Calculated properties

With PBEsol ΔSCF on r2SCAN+rVV10 geometries, we obtain for a Cl atom (in Cl4W; bonded to W, and to Rh of the surface; one of 3 alike) of the adsorbed product of the step WCl5 → WCl4* + Cl* on bare Rh(111) surface (coverage = 1.01/nm2) (remark: not checked against measurements; the product may have lower forms) a BE(Cl 2p3/2) + Φ(adsorbate-free surface) − BE(Cl 2p3/2, Cl bonded to H in HCl gas) of -3.36 eV.
Calculations on Sc migration by the vacancy mechanism in zinc-blende InP in F-43m (path: the lowest for long-range travel, on In's site, paired with a vacancy of In, charge -3) with r²SCAN (remark: a rival form or path lies close; this method missed its lab check) yield a migration volume ΔV$_{m}$ = ∂E$_{m}$/∂P of -0.2 Å³, a dE_m/dε for in-plane biaxial strain, (001) plane (ε > 0 in tension, min. over orientations) of -40 meV/%, a biaxial strain sensitivity of the activation energy for migration, (001) plane, tension positive, signed maximum over orientations of 76 meV/%, a minimum strain derivative of the migration barrier over orientations, uniaxial stress along [110] (tensile strain positive) of -26 meV/% and a maximum strain derivative of the migration barrier over orientations, uniaxial stress along [110] (tensile strain positive) of 63 meV/%.
With PBEsol ΔSCF on HSE06 geometries, we obtain for an O atom (bonded to 3 Al at 1.72 to 1.88 Å; 1.8 Å from the defect's centre; 3.2 Å into the amorphous Al2O3 from the interface) at an O vacancy (charge +2; 2.0 Å into the amorphous Al2O3 from the interface) in a stack of amorphous ZrO2 on amorphous Al2O3 (remark: atoms' shifts narrowly missed their lab check; one small model of the interface; includes a wider rearrangement of the stack; includes this model's interface dipole) an O 1s binding energy shift relative to the average inside the defect-free amorphous ZrO$_{2}$ of 1.44 eV, an initial-state O 1s CLS vs. the mean line of the defect-free a-ZrO$_{2}$ interior of 0.26 eV and an O 1s binding energy shift arising from final-state effects, relative to the average line inside the amorphous ZrO$_{2}$ in the absence of the defect of 1.18 eV.
With HSE06 on r2SCAN geometries, we obtain for an O atom (bonded to 4 Ga at 1.87 to 2.14 Å) in amorphous In-Ga-Zn-O (In:Ga:Zn = 2:3:1) (pristine structure from quench run 3) (remark: such values missed their lab check; a learned potential made the glass) an electric quadrupole coupling constant C_Q of the O-17 nucleus of 2.69 MHz.
Calculations on a substrate-free HfO$_{2}$ film with a thickness of 8 cation layers, cut parallel to the (011) plane of the polar Pca21 crystal (1 by 2 cell, polar axis c, positive face takes up 3 OH⁻ and negative face an equal number of H⁺ per 74 Å² cell) with r2SCAN+rVV10 (remark: the same calculation in HSE06 missed its lab check; it may have no barrier to the lower form; sensitive to the arrangement of H; only metastable; the k-mesh can miss a band edge) yield an ionization energy from the bulk VBM at the positive polar surface of 6.90 eV and an ionization energy (IE) from the bulk VBM at the face with negative polarization charge of 6.73 eV.
Calculations on Ta/Hf(0001) (single adatom) with RPBE (remark: the same calculation in r2SCAN+rVV10 missed its lab check on metal adatoms; the slab's magnetism may be an artefact) yield an atomic adsorption energy with respect to the isolated atom (negative means binding) of -5.135 eV.
With HSE06, we obtain for substitutional Fe on the Mg site (FeMg) in periclase (MgO) (total magnetization (μB): 4 for q = +2, 5 for q = +1) a mass-weighted displacement ΔQ between charge states +2 and +1 of 1.56 amu^½ Å and a maximum displacement of any atom between the q = +2 and q = +1 geometries of 0.15 Å.
Calculations on an O atom (bonded to 1 In and 3 Zn; 3.09 Å from the defect) at an O vacancy (charge +2; the missing O was bonded to 1 In and 3 Zn; nearest metals Zn at 2.3 Å, In at 2.3 Å, Zn at 2.6 Å, Zn at 2.7 Å and Zn at 2.7 Å) in amorphous In-Zn oxide (In:Zn = 1:3) with r²SCAN (remark: such values missed their lab check; a learned potential made the glass) yield an electric quadrupole coupling constant C_Q of the O-17 nucleus of 1.94 MHz and a η$_{Q}$ of 0.74.
Calculations on a Zn atom (bonded to 4 O; 3.87 Å from the defect) at an O vacancy (charge 0; the missing O was bonded to 1 In, 1 Ga and 2 Zn; nearest metals Zn at 1.6 Å, Zn at 1.6 Å, In at 2.0 Å, Ga at 2.3 Å and Zn at 3.3 Å) in amorphous In-Ga-Zn-O (In:Ga:Zn = 2:1:3) with r²SCAN (remark: not checked against measurements; a learned potential made the glass; with the core hole its sign may differ) yield a ΔE$_{B}$(Zn 1s, initial state) with respect to the pristine-film Zn average of -0.03 eV and an initial-state Zn 1s core-level shift (CLS) from the same atom's binding energy in the pristine structure of 0.07 eV.
With r²SCAN, we obtain for BP (F-43m) with S on 1.56% of the P sites (6.7×10²⁰ cm⁻³) (periodic array of neutral dopants, at the undoped r2SCAN lattice, no spin-orbit coupling) (remark: not checked against measurements) an E$_{F}$ − E$_{CBM}$ of 0.187 eV.
With DD-PBE0 on HSE06 geometries, we obtain for the Al–Ga complex (AlSi–GaSi) in α-quartz SiO$_{2}$ (charge -1, spin 1/2, about C1 symmetry, nucleus: Ga with 4 O at 1.78 to 1.90 Å, part of the defect, 1.9 Å from the atom with the most spin) (remark: the isotropic part lacks core polarization) an isotropic hf interaction constant a of ⁶⁹Ga of -77.6 MHz and a b(⁶⁹Ga) (axial hf term, A∥ = a + 2b) of 1.80 MHz.
With HSE06, we obtain for the Li–Li complex (Li$_{Ga}$–Li$_{i}$) in monoclinic Ga$_{2}$O$_{3}$ (charge 0, spin 1/2, on the Ga site with 4 O at a mean 1.84 Å, about C1 symmetry, nucleus: Li with 3 O at 1.79 to 1.95 Å, 1 Li at 2.24 Å and 1 Ga at 2.49 Å, part of the defect, 3.14 Å from the atom with the most spin) (remark: a lower, rearranged state exists) a ⁷Li principal hyperfine coupling constant of smallest magnitude of -0.72 MHz, a ⁷Li A-tensor eigenvalue with the second-largest absolute value of -0.90 MHz and a ⁷Li principal hyperfine coupling constant of largest magnitude of 1.49 MHz.